First-principles data

At the r2SCAN level, near-interface trivalent germanium (two Ge back bonds, one O back bond), GeO2 on Ge(001) (0.9 Å into the Ge from interface 1, total charge 0, reaction: Ge-H → bare Ge + H on a nearby anion) (remark: one path at one site in one model; only H's modes are counted; not checked against measurements) shows a ΔZPE of the forward barrier for H of -0.081 eV, a ZPE correction to E_a,fwd with D in place of H of -0.057 eV, a ZPVE correction to the reverse reaction barrier with H of -0.135 eV, a zero-point shift of the backward barrier, ²H of -0.096 eV, a ZPE(final state) − ZPE(initial state), H isotope of 0.054 eV and a change in reaction energy due to zero-point energy, deuterated of 0.039 eV. According to r2SCAN, V_O defect in amorphous In-Ga-Zn oxide, In/Ga/Zn = 2/1/1 (mean over O sites bonded to 1 In + 2 Ga + 1 Zn) (remark: a learned potential made the glass; not checked against measurements) has a ΔE vs the average O site for the +2 charge state of -0.06 eV. According to scalar-relativistic ωB97M-V, an isolated neutral O–Tc atom pair (lowest electronic state found, spin-unrestricted) (remark: unlike r2SCAN's) has a difference between the numbers of majority- and minority-spin electrons at 0.15 Å of 1 and a difference between the numbers of majority- and minority-spin electrons at 1.5 Å of 1. According to ωB97M-V//ωB97X-D3(BJ), the gas-phase ion-pair formation e⁻ + MoCp2Me2 → MoCpMe2⁺ + Cp⁻ + e⁻ (remark: not checked against measurements; a ground state's spin is unsure) has a 0 K thermochemical limit for the reaction of 8.08 eV. At the TASK level, tetragonal Al4Ca [I4/mmm, #139] (remark: not checked against measurements) shows a ballistic conductance per unit area across the (001) plane of 0.248 ×10¹⁵ S/m², a ballistic conductance per unit area across the (100) plane of 0.392 ×10¹⁵ S/m², a ballistic conductance per unit area across the (110) plane of 0.394 ×10¹⁵ S/m², a ballistic conductance per unit area across the (101) plane of 0.373 ×10¹⁵ S/m², a ballistic conductance per unit area across the (111) plane of 0.385 ×10¹⁵ S/m² and a ⟨G/A⟩ in the ballistic limit, averaged over all plane normals of 0.347 ×10¹⁵ S/m². According to r2SCAN+rVV10, wurtzite AlN with Gd on 16.7% of the cation sites ((0001) film at +1% biaxial strain, one quasi-random Al40Gd8N48 cell, single domain) has a clamped-ion piezoelectric constant e33 of -0.48 C/m2, an e33 − e33^(0), with e33^(0) the clamped-ion term of 2.26 C/m2 and a clamped-ion elastic stiffness C33 of 398 GPa. At the RPBE on rescaled r2SCAN geometries level, a free-standing 1.24 nm thick (100) film of CoSi2 [Fm-3m] (9 atomic layers, both faces Si-terminated) (remark: not checked against measurements) shows an E − E_bulk per atom (0 K, μ of excess atoms set to that of diamond-cubic Si) of 0.210 eV per atom and a surface energy per nominal area at 0 K (excess atoms referenced to diamond-cubic Si) of 1.63 J/m². At the r2SCAN+rVV10 level, the reaction SiH3(NiPr2) → SiH3* + NiPr2* (dissociative adsorption) on bare β-Si3N4(0001) (1.50 nm² cell) (remark: not checked against measurements) shows a reaction energy (from the separated reactants to the product, at the best site found) of -3.60 eV. At the RPBE//r2SCAN+rVV10 level, the reaction SiHCl3(g) → SiCl3* + H* (dissociative adsorption) at the two atoms of the upper terrace's last dimer (bare Si and bare Si) on otherwise H-passivated Si(001)-2×1 surface with rebonded SB steps (4.73 nm² cell) (remark: r2SCAN+rVV10 missed its lab check on barriers) shows a transition-state energy relative to the adsorbed state of 0.30 eV, a saddle-point energy relative to the separated reactants of 0.55 eV, an activation energy for the back reaction of 2.21 eV and a maximum uphill energy along the reaction pathway, from any state to any later one of 0.55 eV. According to rev-vdW-DF2, the band of the antisymmetric C-H stretch of CH3 bonded to N (the lower in wavenumber of 2 such; 4 modes per cell) at the reacting site before the step O-H* + O-Hf(C5H5)(NMe2)2* → (O)2Hf(C5H5)(NMe2)* + HNMe2 (earlier: HfCp(NMe2)3 binds at O-H and loses NMe2 as HNMe2) on a-SiO2 surface at a coverage of 4.1 OH/nm² (1.5 nm² cell) (remark: one small patch, and a learned potential made the glass) has a mean bond distance of the stretching bonds of 1.108 Å. According to scalar-relativistic r2SCAN, an isolated neutral Na–Bi atom pair (lowest electronic state found, spin-unrestricted) has a difference between the numbers of majority- and minority-spin electrons at 0.7 Å of 0.00, a difference between the numbers of majority- and minority-spin electrons at 0.9 Å of 0.00, a difference between the numbers of majority- and minority-spin electrons at 1 Å of 0.00, a difference between the numbers of majority- and minority-spin electrons at 1.1 Å of 0.00, a difference between the numbers of majority- and minority-spin electrons at 1.2 Å of 0.00 and a difference between the numbers of majority- and minority-spin electrons at 1.3 Å of 0.00. At the r2SCAN level, an O atom (bonded to 1 In and 2 Ga; 3.66 Å from the defect) at an O vacancy holding one H (charge +1; as H on metal; the missing O was bonded to 1 In and 3 Ga; nearest metals Ga at 2.1 Å, Ga at 2.1 Å, In at 2.2 Å, Ga at 2.4 Å and Ga at 3.2 Å) in amorphous InGaO_x (In/Ga = 1/2) (remark: such values missed their lab check; a learned potential made the glass) shows a ¹⁷O C_Q of 4.41 MHz and an EFG asymmetry parameter η of 0.60. At the optB88-vdW//rev-vdW-DF2 level, Hf(NH)Br2(a) → HfNBr2(a) + H(a) on HfN(100)-Hf/N (remark: the same calculation in rev-vdW-DF2 missed its lab check; the program warned about an electronic state; the barrier may be too low, as DFT didn't follow the whole path) shows an intrinsic activation energy of the surface step, from the adsorbed reactant of 0.99 eV. At the r2SCAN+rVV10 + harmonic transition-state theory on rescaled rev-vdW-DF2 geometries and vibrations level, inward diffusion of B at the Pt(111) surface (2.1 B atoms/nm², from its most stable site on the surface to that up to 2.15 Å deep) (remark: not checked against measurements) shows a rate constant at 200 °C expressed as log₁₀(k/s⁻¹) of 13.0, a rate constant at 300 °C expressed as log₁₀(k/s⁻¹) of 13.0 and a rate constant at 400 °C expressed as log₁₀(k/s⁻¹) of 13.0. At the PBEsol on rescaled r2SCAN geometries level, a free-standing 0.95 nm diameter [100] nanowire of RhAl [Pm-3m] (16 atoms per repeat, as Al8Rh8) (remark: this method missed its lab check on elements' work functions) shows a work function of 4.42 eV. At the r2SCAN-D4/SMD//B3LYP-D4 level, the aqueous cleavage of the Si-O bond of Si(OSiH3)2(NH2)-OSiH3 (a cluster model of silicon oxynitride) by OH⁻ (3 further explicit waters, etchant at 1 mol/L, associative path) (remark: this method missed its lab check) shows a ΔG(separated reactants → reactant complex) at 25 °C of 33.3 kJ/mol, a Gibbs energy of activation Δ‡G for TS1 measured from the isolated reactants (formation of the Si-O bond, 25 °C) of 42.1 kJ/mol, a G(adduct intermediate) − G(separated reactants) at 25 °C of -3.3 kJ/mol, a Gibbs energy at 25 °C of the second transition state, where the silicon–oxygen bond breaks, referenced to infinitely separated reactants of 22.5 kJ/mol and a G_rel of the product complex (25 °C, reference: infinitely separated reactants) of -33.3 kJ/mol. According to harmonic transition-state theory on optB88-vdW//rev-vdW-DF2, the elementary step CF3CO* → CF3* + CO* on Rh(111) in the presence of 4.0 preadsorbed CO per nm² (1.01 nm² cell) (remark: the same calculation in rev-vdW-DF2 missed its lab check on clean surfaces' barriers) has a log10 of the forward rate constant in s⁻¹ at 200 °C of -1.2, a log10 of the forward rate constant in s⁻¹ at 300 °C of 1.3, a log10 of the forward rate constant in s⁻¹ at 400 °C of 3.2 and a 300 °C reverse rate constant per site at unit coverages, log10(k/s⁻¹) of -6.9. According to ωB97M-V/C-PCM//B3LYP-D4, Si–Si oxidation in Si(OH)2F–SiH3 (Si cluster model) by CH3COOOH(aq) (3 further explicit waters, etchant at 1 mol/L, multistep oxidation) (remark: this method missed its lab check; the change with temperature is unreliable) has a log10 of the Eyring rate constant per bond (s⁻¹) at 80 °C and 1 M etchant of 0.8. At the r2SCAN level, O vacancy near the amorphous ZrO2/amorphous Al2O3 interface (0.1 Å into the amorphous Al2O3 from interface 1, total charge 0, reaction: the O vacancy + H2 → 2 H on its cations) (remark: one path at one site in one model; the H2 is bound to the site; a doubtful saddle; no saddle lies above both ends; not checked against measurements) shows a barrier height for the reverse reaction of 1.38 eV. According to LAK on r2SCAN geometries, a Ga atom (with a share of the trapped electrons; neighbours O at 1.84, 1.85 and 1.94 Å; nearest metal In at 2.81 Å; 2.66 Å from the defect) at interstitial H (charge -1; as a hydroxyl; nearest metals In at 2.6 Å, Ga at 2.7 Å, In at 2.7 Å, In at 2.7 Å and In at 2.8 Å) in a-InGaZnO (In:Ga:Zn = 10:1:1) (remark: such values missed their lab check; a learned potential made the glass; it may ionize in a larger cell; metals trap two of the electrons, and in HSE06 such forms are almost never as stable as charge +1) has a ⁷¹Ga quadrupolar coupling constant C_Q of -17.3 MHz and an EFG asymmetry parameter η of 0.78. At the r2SCAN+rVV10 level, wurtzite-structure ZnO with 50% of its cation sites occupied by Mg (stress-free, one quasi-random Zn24Mg24O48 cell) shows an average Born effective charge of Zn perpendicular to the c axis of 1.98 e, a mean transverse (Born) effective charge Z*_T of Zn for displacement and polarization along c of 2.02 e, an average Born effective charge of Mg perpendicular to the c axis of 1.87 e, a mean transverse (Born) effective charge Z*_T of Mg for displacement and polarization along c of 1.95 e, an average Born effective charge of O perpendicular to the c axis of -1.92 e and a mean transverse (Born) effective charge Z*_T of O for displacement and polarization along c of -1.99 e. At the HSE06//r2SCAN+rVV10 level, the reaction OH(surface) + 1/2 Br2(g) → Br(surface) + 1/2 O2(g) + 1/2 H2(g) on Br-exchanged hydroxylated wurtzite ZnO(0001) (initially 5.6 bridging OH per nm², 1.8 OH per nm² converted to Br) (1.08 nm² cell) (remark: not checked against measurements; a rebuilt layer, which a real surface needn't reach; the polar slab has an unscreened field) shows a mean ΔE_rxn from zero up to this coverage of 0.67 eV. At the RPBE level, Mn substituting for Cu at the (112)[1-10] symmetric tilt grain boundary in θ-CuAl2 (one solute atom per 0.83 nm²) (remark: not checked against measurements; the fracture surfaces are metastable) shows a free-surface minus interface segregation energy per solute atom (Rice-Wang, negative = embrittling), with the most stable site on either fracture surface of 0.34 eV. At the r2SCAN+rVV10 level, a shorted capacitor of wurtzite AlN (0001) between N-ended HfN(111) electrodes (8 cation planes thick, rock-salt HfN strained to fit the film, abrupt single-domain model, at the interface that the polarization points toward) (remark: not checked against measurements) shows an interfacial Al–N contact density (Al in the film, N in the electrode) of 12.0 per nm², a shortest contact distance between film Al and electrode N atoms of 1.87 Å, an average Al(film)–N(electrode) contact distance of 1.87 Å, an interfacial Al–Hf contact density (Al in the film, Hf in the electrode) of 36.0 per nm², a shortest contact distance between film Al and electrode Hf atoms of 3.46 Å and an average Al(film)–Hf(electrode) contact distance of 3.47 Å. According to HSE06 on r2SCAN+rVV10 geometries, rock salt Al0.75Sc0.25N with Ga on 33.3% of the cation sites (stress-free, one quasi-random Al20Ga16Sc12N48 cell) (remark: not checked against measurements) has a valence band edge relative to the wurtzite VBM, with levels aligned at the anions of 0.77 eV and a CBO with respect to the wurtzite phase (anion-aligned, positive if higher than in wurtzite) of -0.37 eV. According to r2SCAN+rVV10, a slab model of the orthorhombic Pca21 Hf0.5Zr0.5O2 (011) surface (free-standing, 8 cation layers) (polar axis c, Hf and Zr in alternate planes, with 1 H2O taken up on each face per 37 Å² cell) (remark: not checked against measurements; it may have no barrier to the lower form; only metastable) has a layer-averaged cation Bader charge (cation layer 1, numbered from the positive face of the polarisation) of 2.62 e, a layer-averaged cation Bader charge (cation layer 2, numbered from the positive face of the polarisation) of 2.67 e, a layer-averaged cation Bader charge (cation layer 3, numbered from the positive face of the polarisation) of 2.66 e, a layer-averaged cation Bader charge (cation layer 4, numbered from the positive face of the polarisation) of 2.67 e, a layer-averaged cation Bader charge (cation layer 5, numbered from the positive face of the polarisation) of 2.67 e and a layer-averaged cation Bader charge (cation layer 6, numbered from the positive face of the polarisation) of 2.67 e. At the transition-state theory on optB88-vdW//r2SCAN+rVV10 level, tetrakis(dimethylamido)zirconium adsorbed on Mo(110) (clean surface) (1.12 nm² cell, gas at 10 Pa) (remark: not checked against measurements; crowded by its periodic images) shows a log10 θ_mol,eq (fractional, non-reactive) at 250 °C of 0.0. At the r2SCAN-D4//PBE0-D3(BJ) level, the gas-phase reaction Hf(NMe2)3(OiPr) → Hf(NMe2)3 + OiPr (remark: not checked against measurements) shows a bond dissociation enthalpy, ΔH_298 of 487.5 kJ/mol. According to a mean-field microkinetic model on rev-vdW-DF2 (worse than guessing on published processes), thermal ALD of Ni2Si on Ni-terminated δ-Ni2Si(100) (axes b < a < c) from NiCp2, then Si2Cl6, then H2 (doses: 10 Pa for 2 s then 100 Pa for 10 s then 100 Pa for 10 s, with 5 s purges) (remark: this model missed its lab check; the model has no sink for the precursor's carbon, so any that stays limits growth; self-limited growth) has a net Ni deposition per ALD cycle at 200 °C of 1.1 atoms/nm², a net Si deposition per ALD cycle at 200 °C of 0.56 atoms/nm², a net Ni deposition per ALD cycle at 400 °C of 2.5 atoms/nm² and a net Si deposition per ALD cycle at 400 °C of 1.3 atoms/nm². At the PBEsol level, the tetragonal (P42/nmc) phase of ZrO2 doped with Y on 12.5% of cation sites, with 3.12% of the O sites vacant for charge compensation (clamped to the polar phase's (001) plane at +2% biaxial strain, in its own lowest orientation, one quasi-random Zr28Y4O62 cell) (remark: not checked against measurements; the tetragonal cell is distorted, and is tetragonal only on average) shows a shortest pseudocubic lattice parameter of 5.071 Å, an intermediate pseudocubic lattice parameter of 5.191 Å and a longest pseudocubic axis of 5.374 Å. According to TASK, C on Si's site near the interface of nitrided SiO2 on the polar faces of 4H-SiC (5.8 Å into the 4H-SiC from interface 1, the Si face, (0001), of 4H-SiC against nitrided SiO2, at a site bonded to 4 C) (remark: one site in one model; one charge is only metastable; the same calculation in HSE06 missed its lab check) has an ε(+2/+1) − E_VBM, 4H-SiC of -0.56 eV, an ε(+1/0) − E_VBM, 4H-SiC of -0.31 eV, an ε(0/-1) − E_VBM, 4H-SiC of 3.12 eV, an ε(0/-2) − E_VBM, 4H-SiC of 3.07 eV and an ε(-1/-2) − E_VBM, 4H-SiC of 3.02 eV. According to harmonic transition-state theory on RPBE//rev-vdW-DF2, the reaction MoI4* + Si* → MoI3* + SiI* on Si-terminated tetragonal MoSi2(112) (remark: the surface itself rearranges; a lower path, on which other bonds change too, may exist) has a 300 °C reverse rate constant per site at unit coverages, log10(k/s⁻¹) of -9.2.